Relaxed structures from a DFT study of Cl on C's site at the Si core of the basal 90° Shockley partial in SiC (P63mc)

They can include metastable forms and reference structures, such as a clean host or a free molecule. Learned potentials proposed many of the starting structures, and made any amorphous part.

The defect in the dipole's cell (C447ClSi448, net moment 1 μB), relaxed in r2SCAN:
896
Lattice="19.5527 -20.1928 -1.5565 17.7566 20.1928 1.5522 0 0 12.3107" pbc="T T T"
Si 8.975 -2.387 -0.184
C 8.89 -5.505 -0.063
C 30.286 -5.305 -0.061
C 17.589 -17.957 -0.016
Si 19.381 -17.336 -0.011
C 19.461 -15.445 -0.012
Si 15.945 -14.787 -0.013
Si 21.249 -14.821 -0.012
C 15.974 -12.899 -0.012
C 21.286 -12.92 -0.014
Si 14.209 -12.267 -0.012
Si 19.515 -12.284 -0.012
Si 24.853 -12.314 -0.021
C 14.206 -10.396 -0.012
C 19.52 -10.395 -0.011
C 24.862 -10.405 -0.016
Si 12.429 -9.787 -0.014
Si 17.742 -9.762 -0.011
Si 23.081 -9.758 -0.012
Si 28.428 -9.779 -0.021
C 12.41 -7.914 -0.019
C 17.717 -7.871 -0.01
C 23.068 -7.851 -0.009
C 28.431 -7.86 -0.023
Si 8.883 -7.354 -0.035
Si 14.169 -7.28 -0.011
Si 19.486 -7.24 -0.008
Si 24.85 -7.205 -0.006
Si 30.227 -7.243 -0.007
C 14.127 -5.404 -0.008
C 19.429 -5.351 -0.006
C 24.814 -5.298 -0.004
Si 10.644 -4.887 -0.018
Si 5.412 -4.814 -0.021
Si 15.871 -4.747 -0.005
Si 21.193 -4.705 -0.006
Si 32.09 -4.698 -0.023
Si 26.597 -4.627 0.02
C 10.652 -3.056 -0.008
C 5.495 -2.927 -0.019
C 15.769 -2.856 0.003
C 21.072 -2.811 -0.008
C 32.213 -2.775 -0.038
C 26.491 -2.731 0.032
Si 13.986 -2.254 0.005
Si 3.797 -2.238 0.01
Si 19.257 -2.196 -0.002
Si 24.599 -2.108 0.011
C 13.781 -0.366 0.029
C 19.047 -0.311 0.002
C 36.022 -0.299 -0.009
C 4.06 -0.346 0.07
Si 5.938 0.243 0.122
Si 11.99 0.228 0.072
Si 27.185 0.62 0.322
Si 9.407 0.203 1.202
C 8.074 -3.029 1.363
Si 25.156 0.366 1.423
C 8.969 2.094 1.413
C 20.239 -17.977 1.532
C 22.124 -15.466 1.528
C 16.813 -15.424 1.526
Si 23.924 -14.852 1.521
Si 18.591 -14.802 1.526
C 13.328 -12.876 1.526
C 18.626 -12.909 1.526
C 23.955 -12.941 1.521
Si 16.859 -12.276 1.526
Si 22.18 -12.295 1.525
C 11.549 -10.408 1.526
C 16.86 -10.395 1.527
C 22.189 -10.397 1.527
C 27.536 -10.419 1.522
Si 9.772 -9.807 1.523
Si 15.084 -9.772 1.527
Si 20.407 -9.761 1.528
Si 25.752 -9.765 1.525
C 9.764 -7.942 1.511
C 15.061 -7.891 1.526
C 20.385 -7.864 1.531
C 25.747 -7.853 1.53
Si 11.528 -7.324 1.526
Si 16.822 -7.254 1.53
Si 22.161 -7.228 1.531
Si 27.544 -7.227 1.534
C 6.258 -5.457 1.516
C 11.507 -5.463 1.53
C 16.767 -5.37 1.533
C 22.107 -5.336 1.534
C 27.488 -5.297 1.547
Si 29.345 -5.251 1.531
Si 8.031 -4.878 1.457
Si 13.24 -4.786 1.53
Si 18.521 -4.724 1.534
Si 23.878 -4.677 1.536
C 2.896 -2.871 1.54
C 13.165 -2.896 1.543
C 18.404 -2.832 1.538
C 23.741 -2.788 1.542
Cl 29.499 -2.742 1.517
Si 6.377 -2.359 1.526
Si 11.396 -2.311 1.527
Si 16.605 -2.215 1.544
Si 21.92 -2.171 1.537
Si 33.15 -2.146 1.522
C 1.353 -0.315 1.549
C 21.678 -0.289 1.539
C 33.373 -0.261 1.497
Si 19.886 0.33 1.545
Si 35.182 0.349 1.522
Si 29.913 0.393 1.516
C 3.358 2.194 1.55
C 19.718 2.222 1.546
Si 5.187 2.796 1.543
Si 10.754 2.755 1.516
Si 16.153 2.82 1.548
Si 21.464 2.867 1.545
Si 31.865 2.907 1.539
C 5.251 4.696 1.535
C 10.689 4.657 1.531
C 16.068 4.711 1.544
C 21.394 4.752 1.547
C 31.928 4.788 1.541
Si 7.059 5.305 1.508
Si 12.471 5.312 1.54
Si 17.839 5.354 1.545
Si 28.423 5.461 1.545
C 7.078 7.224 1.526
C 12.445 7.222 1.541
C 17.799 7.25 1.544
C 23.119 7.28 1.548
C 28.426 7.326 1.541
Si 10.656 7.847 1.537
Si 16.015 7.867 1.544
Si 21.343 7.884 1.545
Si 26.649 7.916 1.547
C 10.659 9.763 1.54
C 16.009 9.764 1.544
C 21.33 9.764 1.543
C 26.644 9.777 1.538
Si 14.231 10.397 1.543
Si 19.56 10.394 1.544
Si 24.867 10.382 1.54
C 14.255 12.309 1.545
C 19.574 12.286 1.544
C 24.866 12.25 1.535
Si 16.044 12.927 1.545
Si 21.35 12.897 1.542
C 16.101 14.825 1.548
C 21.392 14.78 1.542
Si 17.899 15.449 1.548
Si 16.275 18 1.548
Si 26.784 -1.657 1.6
C 11.154 -0.422 1.593
C 16.386 -0.33 1.561
Si 3.16 0.304 1.567
Si 14.568 0.284 1.585
C 14.38 2.177 1.551
C 24.917 2.319 1.565
C 30.095 2.287 1.55
Si 26.645 2.979 1.594
C 26.663 4.844 1.572
Si 23.149 5.396 1.553
C 18.016 17.347 1.554
C 28.148 -0.216 1.711
C 6.748 -0.524 1.758
C 8.279 -0.528 2.472
Si 8.81 -2.359 2.906
Si 8.883 -7.34 3.045
C 8.878 -5.48 3.02
Si 10.618 -4.831 3.05
C 30.846 -0.206 3.032
Si 7.945 2.717 2.971
C 7.956 4.639 3.026
C 17.584 -17.958 3.064
Si 19.377 -17.336 3.068
C 19.457 -15.445 3.066
Si 15.954 -14.774 3.066
Si 21.246 -14.82 3.066
C 15.979 -12.892 3.066
C 21.284 -12.92 3.065
Si 14.21 -12.271 3.067
Si 19.513 -12.285 3.066
Si 24.855 -12.315 3.059
C 14.207 -10.4 3.066
C 19.519 -10.395 3.068
C 24.864 -10.406 3.066
Si 12.431 -9.792 3.064
Si 17.741 -9.764 3.067
Si 23.082 -9.758 3.067
Si 28.428 -9.778 3.069
C 12.417 -7.925 3.059
C 17.716 -7.873 3.069
C 28.431 -7.859 3.087
C 23.069 -7.85 3.07
Si 14.171 -7.281 3.064
Si 19.485 -7.24 3.07
Si 24.85 -7.204 3.068
Si 30.227 -7.242 3.063
C 14.13 -5.405 3.065
C 19.426 -5.352 3.074
C 24.814 -5.298 3.075
C 30.287 -5.305 3.12
Si 5.413 -4.819 3.064
Si 15.87 -4.745 3.072
Si 21.19 -4.707 3.073
Si 32.095 -4.705 3.08
Si 26.594 -4.617 3.08
C 5.5 -2.941 3.072
C 10.575 -2.937 3.057
C 15.765 -2.852 3.081
C 21.063 -2.815 3.077
C 32.227 -2.794 3.089
C 26.479 -2.717 3.135
Si 3.792 -2.248 3.079
Si 13.977 -2.247 3.087
Si 19.253 -2.197 3.079
Si 24.607 -2.097 3.067
C 13.696 -0.366 3.142
C 3.978 -0.35 3.109
C 19.035 -0.313 3.078
C 36.012 -0.297 3.073
C 24.327 -0.219 3.051
Si 5.771 0.24 3.146
Si 0.517 0.325 3.092
Si 17.241 0.311 3.089
Si 22.524 0.372 3.069
Si 32.596 0.394 3.055
C 6.072 2.13 3.067
C 11.662 2.119 3.087
C 17.066 2.205 3.085
C 22.34 2.256 3.088
C 32.723 2.273 3.075
C 27.53 2.396 3.146
Si 2.495 2.832 3.092
Si 13.453 2.781 3.091
Si 18.822 2.843 3.083
Si 24.073 2.91 3.09
Si 34.499 2.884 3.075
Si 29.276 3.01 3.085
C 13.378 4.679 3.082
C 18.739 4.731 3.084
C 24.031 4.794 3.102
C 29.305 4.858 3.078
Si 9.761 5.275 3.065
Si 15.159 5.332 3.084
Si 20.5 5.373 3.085
Si 25.779 5.443 3.104
Si 31.072 5.445 3.078
C 9.759 7.203 3.075
C 15.125 7.235 3.083
C 20.463 7.263 3.084
C 25.769 7.311 3.09
Si 7.978 7.856 3.069
Si 13.337 7.852 3.082
Si 18.684 7.877 3.083
Si 23.993 7.901 3.086
Si 29.31 7.922 3.08
C 13.338 9.756 3.082
C 18.673 9.765 3.082
C 23.984 9.769 3.08
Si 11.56 10.401 3.081
Si 16.901 10.397 3.082
Si 22.212 10.388 3.081
C 11.589 12.316 3.083
C 16.921 12.298 3.083
C 22.218 12.27 3.08
Si 13.37 12.942 3.082
Si 18.703 12.916 3.083
Si 23.992 12.867 3.073
C 18.758 14.808 3.085
C 13.412 14.86 3.083
Si 20.545 15.426 3.084
Si 15.23 15.469 3.085
C 15.341 17.372 3.086
Si 18.923 17.981 3.093
Si 11.82 0.219 3.188
Si 30.58 -1.999 3.312
Si 27.868 0.588 3.422
Si 8.342 0.212 4.293
C 8.06 -3.008 4.496
Si 29.957 0.577 4.483
C 8.798 2.08 4.503
C 20.238 -17.976 4.606
C 22.123 -15.464 4.603
C 16.809 -15.43 4.604
Si 18.589 -14.805 4.606
Si 23.923 -14.85 4.597
C 13.324 -12.883 4.606
C 18.625 -12.911 4.605
C 23.954 -12.941 4.598
Si 16.859 -12.276 4.606
Si 22.18 -12.294 4.603
C 11.55 -10.407 4.602
C 16.859 -10.395 4.607
C 22.189 -10.395 4.606
C 27.536 -10.422 4.603
Si 9.773 -9.807 4.598
Si 15.084 -9.771 4.605
Si 20.408 -9.76 4.606
Si 25.759 -9.757 4.604
C 9.765 -7.944 4.584
C 15.06 -7.889 4.605
C 20.387 -7.861 4.609
C 25.757 -7.832 4.609
Si 11.527 -7.321 4.589
Si 16.821 -7.254 4.607
Si 22.163 -7.223 4.609
Si 27.541 -7.187 4.615
C 6.259 -5.463 4.597
C 11.506 -5.458 4.583
C 16.766 -5.37 4.611
C 22.112 -5.329 4.613
C 27.537 -5.243 4.621
Si 8.022 -4.869 4.556
Si 13.246 -4.797 4.604
Si 18.52 -4.724 4.613
Si 23.885 -4.667 4.611
Si 29.342 -4.614 4.609
C 2.899 -2.866 4.62
C 13.179 -2.917 4.615
C 18.401 -2.833 4.618
C 23.759 -2.77 4.622
C 29.353 -2.625 4.602
Si 11.414 -2.364 4.627
Si 6.381 -2.3 4.608
Si 16.605 -2.216 4.62
Si 21.92 -2.17 4.618
Si 33.178 -2.165 4.63
C 1.368 -0.316 4.639
C 16.399 -0.33 4.628
C 21.663 -0.291 4.597
C 33.38 -0.273 4.607
Si 14.592 0.286 4.643
Si 19.876 0.328 4.613
Si 35.179 0.347 4.617
Si 25.083 0.397 4.605
C 3.373 2.188 4.634
C 14.396 2.18 4.625
C 19.713 2.222 4.623
C 24.955 2.292 4.639
C 30.145 2.411 4.62
Si 10.685 2.682 4.6
Si 5.207 2.781 4.627
Si 16.16 2.823 4.624
Si 21.457 2.868 4.621
Si 31.897 2.951 4.617
C 10.656 4.617 4.611
C 5.258 4.685 4.615
C 16.072 4.713 4.622
C 21.39 4.754 4.625
C 26.662 4.84 4.648
C 31.945 4.818 4.617
Si 7.066 5.291 4.588
Si 12.454 5.292 4.617
Si 17.841 5.355 4.623
Si 23.141 5.412 4.626
Si 28.424 5.453 4.627
C 7.08 7.217 4.605
C 12.437 7.211 4.618
C 17.8 7.251 4.622
C 23.115 7.289 4.625
C 28.427 7.32 4.621
Si 10.654 7.847 4.615
Si 16.016 7.868 4.621
Si 21.34 7.888 4.623
Si 26.65 7.915 4.625
C 10.659 9.764 4.619
C 16.009 9.765 4.621
C 21.328 9.766 4.621
C 26.644 9.775 4.616
Si 14.232 10.399 4.62
Si 19.559 10.395 4.621
Si 24.868 10.384 4.617
C 14.255 12.311 4.622
C 19.573 12.286 4.622
C 24.867 12.254 4.612
Si 16.044 12.928 4.622
Si 21.349 12.896 4.62
C 16.1 14.827 4.623
C 21.392 14.778 4.621
Si 17.899 15.45 4.625
C 18.015 17.35 4.63
Si 16.272 18 4.628
Si 27.333 -2.045 4.658
C 6.597 -0.404 4.687
Si 3.188 0.299 4.666
Si 26.663 2.981 4.672
C 11.024 -0.535 4.837
C 26.881 -0.216 4.778
C 9.483 -0.556 5.514
Si 8.975 -2.387 5.971
C 17.587 -17.961 6.138
Si 19.379 -17.338 6.144
C 19.46 -15.447 6.144
Si 15.943 -14.788 6.142
Si 21.248 -14.822 6.143
C 15.972 -12.9 6.143
C 21.285 -12.921 6.142
Si 14.207 -12.269 6.143
Si 19.514 -12.285 6.143
Si 24.854 -12.311 6.136
C 14.205 -10.398 6.142
C 19.52 -10.395 6.145
C 24.864 -10.4 6.142
Si 12.429 -9.787 6.141
Si 17.742 -9.762 6.145
Si 23.083 -9.755 6.144
Si 28.432 -9.767 6.139
C 12.41 -7.914 6.136
C 17.717 -7.871 6.146
C 23.073 -7.844 6.147
C 28.443 -7.835 6.147
Si 8.883 -7.353 6.12
Si 14.169 -7.28 6.144
Si 19.485 -7.239 6.148
Si 24.854 -7.196 6.147
Si 30.235 -7.215 6.135
C 8.89 -5.504 6.092
C 14.126 -5.404 6.148
C 30.264 -5.289 6.133
Si 10.644 -4.887 6.137
Si 5.412 -4.814 6.134
Si 32.086 -4.693 6.142
C 10.653 -3.056 6.147
C 5.496 -2.927 6.136
C 32.176 -2.779 6.137
Si 30.384 -2.1 6.149
C 24.226 -0.257 6.119
C 36.025 -0.301 6.148
C 30.651 -0.207 6.073
Si 22.477 0.351 6.137
Si 32.508 0.384 6.123
C 11.688 2.12 6.143
Si 7.956 2.721 6.091
C 7.96 4.642 6.126
Si 9.761 5.279 6.145
Si 7.977 7.855 6.148
C 19.428 -5.351 6.151
C 24.826 -5.283 6.153
Si 15.87 -4.747 6.151
Si 21.192 -4.705 6.151
Si 26.614 -4.614 6.182
C 15.767 -2.856 6.159
C 21.064 -2.811 6.157
C 26.562 -2.677 6.244
Si 13.985 -2.253 6.16
Si 3.798 -2.238 6.165
Si 19.251 -2.196 6.159
Si 24.616 -2.111 6.17
C 13.781 -0.366 6.185
C 4.061 -0.346 6.225
C 19.041 -0.311 6.163
Si 11.99 0.228 6.227
Si 0.513 0.326 6.166
Si 17.233 0.311 6.172
C 6.103 2.139 6.183
C 17.064 2.204 6.167
C 22.342 2.248 6.157
C 32.705 2.264 6.152
C 27.515 2.361 6.222
Si 2.492 2.835 6.166
Si 13.465 2.793 6.155
Si 18.822 2.841 6.164
Si 24.062 2.936 6.158
Si 34.489 2.875 6.156
Si 29.264 2.962 6.174
C 13.382 4.686 6.157
C 18.74 4.73 6.163
C 24.027 4.805 6.162
C 29.294 4.83 6.167
Si 15.161 5.336 6.159
Si 20.501 5.373 6.164
Si 25.78 5.446 6.179
Si 31.064 5.434 6.158
C 9.759 7.205 6.153
C 15.125 7.238 6.159
C 20.463 7.263 6.163
C 25.769 7.313 6.167
Si 13.336 7.855 6.156
Si 18.684 7.877 6.162
Si 23.993 7.902 6.163
Si 29.31 7.925 6.158
C 13.337 9.761 6.158
C 18.673 9.765 6.161
C 23.984 9.77 6.157
Si 11.557 10.404 6.161
Si 16.901 10.397 6.16
Si 22.212 10.389 6.159
C 11.577 12.318 6.164
C 16.921 12.298 6.161
C 22.218 12.269 6.158
Si 13.369 12.94 6.163
Si 18.703 12.917 6.161
Si 23.992 12.864 6.153
C 13.425 14.847 6.167
C 18.758 14.809 6.162
Si 20.545 15.429 6.162
Si 15.236 15.461 6.166
C 15.361 17.363 6.172
Si 18.925 17.981 6.173
Si 5.938 0.243 6.277
Si 27.161 0.545 6.513
Si 9.407 0.203 7.357
C 8.074 -3.029 7.518
Si 8.031 -4.878 7.613
Si 25.073 0.534 7.569
C 8.969 2.093 7.569
C 20.239 -17.978 7.686
C 22.124 -15.466 7.683
C 16.812 -15.427 7.68
Si 23.924 -14.851 7.676
Si 18.59 -14.803 7.681
C 13.328 -12.876 7.682
C 18.625 -12.91 7.681
C 23.954 -12.94 7.676
Si 16.859 -12.276 7.681
Si 22.18 -12.294 7.68
C 11.549 -10.406 7.681
C 16.86 -10.395 7.682
C 22.19 -10.394 7.682
C 27.539 -10.413 7.677
Si 9.772 -9.806 7.679
Si 15.084 -9.772 7.682
Si 20.408 -9.759 7.683
Si 25.759 -9.755 7.68
C 9.764 -7.942 7.667
C 15.06 -7.891 7.681
C 20.388 -7.861 7.686
C 25.761 -7.832 7.685
Si 11.528 -7.324 7.681
Si 16.821 -7.254 7.685
Si 22.164 -7.223 7.686
Si 27.548 -7.191 7.688
C 6.258 -5.457 7.671
C 11.507 -5.463 7.685
C 16.766 -5.37 7.689
C 22.114 -5.33 7.69
C 27.556 -5.266 7.699
Si 13.239 -4.786 7.686
Si 18.519 -4.724 7.69
Si 23.888 -4.673 7.692
Si 29.382 -4.665 7.684
C 2.899 -2.872 7.696
C 13.165 -2.896 7.699
C 18.399 -2.833 7.696
C 23.767 -2.78 7.698
C 29.452 -2.761 7.682
Si 6.377 -2.359 7.681
Si 11.395 -2.311 7.682
Si 16.602 -2.216 7.701
Si 21.925 -2.174 7.695
Si 33.137 -2.168 7.677
C 11.154 -0.422 7.749
C 1.355 -0.316 7.704
C 16.383 -0.33 7.719
C 21.686 -0.291 7.696
C 33.373 -0.275 7.651
Si 3.162 0.303 7.722
Si 14.566 0.284 7.742
Si 19.887 0.328 7.703
Si 35.176 0.343 7.676
Si 29.926 0.41 7.67
C 3.359 2.194 7.705
C 14.38 2.177 7.708
C 19.722 2.222 7.702
C 30.087 2.299 7.708
C 24.91 2.388 7.711
Si 5.187 2.796 7.699
Si 10.754 2.755 7.671
Si 16.152 2.821 7.704
Si 21.468 2.864 7.701
Si 31.861 2.905 7.695
C 5.251 4.695 7.69
C 10.689 4.657 7.687
C 16.067 4.712 7.7
C 21.395 4.75 7.704
C 31.924 4.787 7.696
C 26.665 4.852 7.726
Si 7.059 5.305 7.664
Si 12.47 5.313 7.696
Si 17.838 5.354 7.701
Si 23.146 5.403 7.71
Si 28.423 5.467 7.701
C 7.077 7.224 7.683
C 12.445 7.224 7.696
C 17.799 7.251 7.7
C 23.118 7.283 7.704
C 28.426 7.329 7.697
Si 10.655 7.849 7.693
Si 16.014 7.868 7.699
Si 21.342 7.886 7.701
Si 26.649 7.92 7.702
C 10.658 9.766 7.698
C 16.009 9.764 7.699
C 21.33 9.765 7.698
C 26.644 9.779 7.693
Si 14.231 10.398 7.698
Si 19.56 10.394 7.699
Si 24.867 10.383 7.696
C 14.255 12.308 7.7
C 19.574 12.286 7.699
C 24.866 12.25 7.69
Si 16.044 12.926 7.701
Si 21.35 12.897 7.697
C 16.103 14.823 7.704
C 21.393 14.78 7.697
Si 17.901 15.448 7.704
C 18.019 17.346 7.71
Si 16.279 17.997 7.71
Si 27.648 -2.085 7.757
Si 26.659 2.996 7.753
C 6.748 -0.524 7.913
C 28.162 -0.234 7.873
C 8.279 -0.528 8.627
Si 8.81 -2.358 9.061
Si 7.945 2.717 9.127
C 17.585 -17.957 9.217
Si 19.377 -17.335 9.222
C 19.458 -15.445 9.221
Si 15.956 -14.773 9.219
Si 21.246 -14.82 9.22
C 15.98 -12.891 9.221
C 21.284 -12.92 9.219
Si 14.211 -12.269 9.222
Si 19.513 -12.284 9.22
Si 24.856 -12.313 9.213
C 14.207 -10.399 9.221
C 19.519 -10.394 9.222
C 24.866 -10.401 9.218
Si 12.432 -9.791 9.219
Si 17.741 -9.763 9.222
Si 23.083 -9.756 9.221
Si 28.432 -9.767 9.218
C 12.417 -7.924 9.215
C 17.716 -7.873 9.224
C 23.073 -7.845 9.224
C 28.443 -7.837 9.225
Si 8.883 -7.34 9.201
Si 14.171 -7.281 9.219
Si 19.485 -7.24 9.225
Si 24.856 -7.199 9.225
Si 30.236 -7.216 9.23
C 8.878 -5.48 9.176
C 14.129 -5.405 9.221
C 19.427 -5.352 9.228
C 24.83 -5.289 9.226
C 30.268 -5.291 9.233
Si 5.413 -4.819 9.22
Si 10.617 -4.831 9.205
Si 15.87 -4.745 9.228
Si 21.191 -4.706 9.229
Si 32.093 -4.701 9.225
Si 26.619 -4.62 9.232
C 5.501 -2.941 9.228
C 10.575 -2.937 9.212
C 15.763 -2.853 9.237
C 21.064 -2.816 9.229
C 32.198 -2.798 9.226
C 26.575 -2.684 9.233
Si 3.793 -2.248 9.235
Si 13.976 -2.247 9.243
Si 19.253 -2.198 9.233
Si 24.666 -2.115 9.209
Si 30.427 -2.103 9.186
C 19.039 -0.314 9.234
C 36.015 -0.299 9.225
C 24.412 -0.232 9.169
C 30.83 -0.24 9.158
Si 0.517 0.325 9.245
Si 17.242 0.311 9.245
Si 22.552 0.36 9.216
Si 32.575 0.373 9.198
C 6.072 2.13 9.222
C 11.662 2.119 9.242
C 17.068 2.205 9.24
C 22.354 2.248 9.243
C 32.719 2.263 9.226
Si 2.495 2.832 9.247
Si 13.453 2.781 9.247
Si 18.824 2.843 9.239
Si 34.494 2.879 9.227
Si 29.274 3.014 9.24
C 7.956 4.638 9.181
C 13.377 4.68 9.237
C 18.74 4.731 9.239
C 29.302 4.862 9.234
Si 9.76 5.276 9.22
Si 15.158 5.334 9.239
Si 20.502 5.372 9.242
Si 31.072 5.446 9.234
C 9.758 7.204 9.23
C 15.123 7.238 9.238
C 20.464 7.262 9.24
C 25.77 7.316 9.244
Si 7.978 7.859 9.224
Si 13.334 7.857 9.237
Si 18.685 7.876 9.238
Si 23.993 7.903 9.243
Si 29.31 7.924 9.236
C 13.333 9.765 9.238
C 18.674 9.765 9.238
C 23.983 9.77 9.236
Si 11.554 10.414 9.236
Si 16.901 10.397 9.238
Si 22.212 10.389 9.237
C 11.571 12.341 9.238
C 16.922 12.296 9.239
C 22.218 12.27 9.235
Si 13.369 12.946 9.237
Si 18.704 12.915 9.239
Si 23.992 12.867 9.229
C 18.76 14.807 9.241
C 13.418 14.852 9.237
Si 20.546 15.426 9.239
Si 15.231 15.465 9.24
C 15.343 17.367 9.241
Si 18.926 17.98 9.248
C 3.978 -0.35 9.264
C 13.695 -0.366 9.298
Si 5.771 0.24 9.301
Si 11.819 0.219 9.344
C 27.529 2.384 9.295
Si 24.072 2.928 9.266
C 24.032 4.801 9.259
Si 25.781 5.451 9.26
Si 27.871 0.57 9.578
Si 8.342 0.212 10.449
Si 29.967 0.579 10.597
C 9.765 -7.944 10.739
Si 11.527 -7.321 10.745
C 11.506 -5.458 10.738
Si 8.022 -4.869 10.712
C 8.06 -3.008 10.652
C 23.777 -2.774 10.747
C 29.356 -2.631 10.747
Si 33.18 -2.165 10.733
C 21.687 -0.291 10.744
C 8.798 2.08 10.658
Si 7.066 5.291 10.742
C 20.238 -17.976 10.76
C 22.123 -15.464 10.758
C 16.812 -15.426 10.759
Si 18.591 -14.803 10.761
Si 23.923 -14.85 10.751
C 13.328 -12.878 10.761
C 18.626 -12.909 10.76
C 23.954 -12.941 10.751
Si 16.86 -12.275 10.761
Si 22.18 -12.294 10.757
C 11.55 -10.407 10.759
C 16.86 -10.394 10.762
C 22.189 -10.396 10.759
C 27.536 -10.422 10.75
Si 9.773 -9.807 10.754
Si 15.084 -9.77 10.76
Si 20.408 -9.759 10.761
Si 25.759 -9.758 10.758
C 15.06 -7.888 10.76
C 20.388 -7.861 10.763
C 25.757 -7.834 10.762
Si 16.821 -7.254 10.763
Si 22.164 -7.223 10.764
Si 27.542 -7.192 10.763
C 6.259 -5.463 10.752
C 16.767 -5.37 10.766
C 22.115 -5.329 10.765
C 27.541 -5.252 10.779
Si 13.246 -4.797 10.76
Si 18.521 -4.725 10.768
Si 23.89 -4.669 10.763
Si 29.344 -4.618 10.756
C 2.899 -2.866 10.776
C 13.179 -2.918 10.77
C 18.402 -2.833 10.772
Si 11.414 -2.364 10.783
Si 6.381 -2.3 10.764
Si 16.606 -2.216 10.775
Si 21.935 -2.172 10.76
Si 27.347 -2.051 10.838
C 6.597 -0.404 10.843
C 1.368 -0.316 10.794
C 16.399 -0.331 10.782
C 33.381 -0.273 10.752
Si 3.188 0.299 10.821
Si 14.593 0.286 10.798
Si 19.889 0.328 10.763
Si 35.179 0.347 10.765
Si 25.119 0.394 10.781
C 3.373 2.188 10.789
C 14.396 2.18 10.78
C 19.718 2.221 10.776
C 24.964 2.288 10.795
C 30.152 2.413 10.765
Si 10.685 2.683 10.755
Si 5.207 2.781 10.782
Si 16.16 2.824 10.779
Si 21.463 2.864 10.781
Si 26.67 2.992 10.822
Si 31.901 2.953 10.764
C 10.656 4.617 10.766
C 5.258 4.685 10.77
C 16.072 4.714 10.777
C 21.393 4.751 10.78
C 26.664 4.848 10.798
C 31.948 4.82 10.771
Si 12.454 5.293 10.772
Si 17.841 5.355 10.778
Si 23.144 5.408 10.79
Si 28.427 5.457 10.785
C 7.08 7.217 10.758
C 12.437 7.213 10.773
C 17.8 7.252 10.777
C 23.116 7.286 10.782
C 28.428 7.323 10.777
Si 10.653 7.849 10.769
Si 16.016 7.868 10.776
Si 21.341 7.887 10.779
Si 26.65 7.915 10.782
C 10.658 9.766 10.772
C 16.009 9.765 10.776
C 21.329 9.766 10.776
C 26.644 9.776 10.771
Si 14.232 10.401 10.775
Si 19.559 10.394 10.777
Si 24.868 10.384 10.773
C 14.254 12.31 10.776
C 19.573 12.286 10.777
C 24.867 12.255 10.767
Si 16.044 12.927 10.777
Si 21.349 12.896 10.775
C 16.103 14.824 10.777
C 21.392 14.778 10.777
Si 17.901 15.449 10.779
C 18.019 17.349 10.784
Si 16.276 17.998 10.777
C 26.905 -0.222 10.94
C 11.023 -0.535 10.993
C 9.483 -0.556 11.67
Si 30.554 -1.996 12.02
C 30.679 -0.174 12.205
Si 7.956 2.721 12.246
C 24.217 -0.269 12.251
Si 0.512 0.327 12.32
Si 17.237 0.311 12.324
Si 22.49 0.356 12.297
Si 32.533 0.405 12.269
C 6.102 2.139 12.338
C 11.689 2.12 12.298
C 17.065 2.204 12.32
C 22.339 2.248 12.315
C 32.713 2.275 12.304
Si 2.492 2.836 12.321
Si 13.465 2.793 12.31
Si 18.823 2.84 12.318
Si 24.077 2.903 12.339
Si 34.496 2.882 12.309
Si 29.283 2.975 12.322
C 7.96 4.642 12.28
C 13.382 4.686 12.312
C 18.74 4.729 12.317
C 24.032 4.788 12.321
C 29.308 4.84 12.322
Si 9.761 5.279 12.3
Si 15.161 5.336 12.314
Si 20.501 5.372 12.319
Si 25.78 5.44 12.337
Si 31.071 5.441 12.313
C 9.759 7.205 12.307
C 15.125 7.238 12.314
C 20.463 7.262 12.317
C 25.769 7.31 12.322
Si 7.977 7.855 12.299
Si 13.336 7.855 12.312
Si 18.684 7.876 12.316
Si 23.994 7.901 12.32
Si 29.312 7.925 12.315
C 13.337 9.76 12.313
C 18.673 9.765 12.316
C 23.984 9.769 12.313
Si 11.557 10.404 12.31
Si 16.901 10.397 12.316
Si 22.212 10.388 12.314
C 11.577 12.317 12.314
C 16.921 12.298 12.316
C 22.218 12.269 12.313
Si 13.369 12.94 12.317
Si 18.704 12.916 12.316
Si 23.992 12.864 12.308
C 13.426 14.847 12.317
C 18.758 14.809 12.318
Si 20.545 15.429 12.318
Si 15.236 15.461 12.317
C 15.363 17.363 12.316
Si 18.925 17.981 12.328
C 27.541 2.413 12.359
